First-principles data

compound & space group & functional & calculated smallest direct gap [eV] \\
\hline
RbCsAg$_2$Te$_2$ & #164 & HSE06 & 1.337 \\